Computed values

r2SCAN+rVV10 run on TiN (100) [Fm-3m] deposited on LaCuO2 (01-12) [R-3m] (remark: this method failed a lab check: work of separation) finished: work of separation = 1.06 J/m²
r2SCAN+rVV10 run on Pm-3m TiRu(111) on R-3m Bi2Se3(0001) (remark: this method failed a lab check: work of separation) finished: work of separation = 2.13 J/m²
r2SCAN+rVV10 run on Pnma La2TiO5(001) on F-43m HoNiSb(110) finished: work of separation = 1.47 J/m², shortest distance across = 2.03 Å, interface dipole = -1.44 eV
r2SCAN+rVV10 run on InSb (110) [F-43m] deposited on ZnF2 (100) [P4_2/mnm] finished: work of separation = 0.539 J/m², shortest distance across = 2.27 Å, interface dipole = -0.898 eV
r2SCAN+rVV10 run on Ba3Nb2O8 (0001) [R-3m] deposited on 4H SiC (10-10), coincidence cell 3 finished: work of separation = 1.17 J/m², shortest distance across = 1.74 Å, interface dipole = -3.94 eV
r2SCAN+rVV10 run on RbSmS2 (10-14) [R-3m] deposited on SiO2 (100) [I-42d] finished: work of separation = 0.598 J/m², shortest distance across = 2.12 Å, interface dipole = -2.11 eV
r2SCAN+rVV10 run on Sn (110) [I4_1/amd] deposited on CuTe (001) [Pmmn], coincidence cell 2 finished: work of separation = 0.457 J/m², shortest distance across = 3.43 Å, contact potential = -0.161 eV
r2SCAN+rVV10 run on NaI (100) [Fm-3m] deposited on SrTiO3 (100) [Pm-3m] finished: work of separation = 0.407 J/m², shortest distance across = 2.50 Å, interface dipole = 0.743 eV